DD-r2SCANH run on CsFeCl4 (cesium tetrachloroferrate(III)) in Pnma, Li_i⁰, 24-atom simulation cell (remark: doubtful) finished: calculated widest gap near the Fermi level = 2.596 eV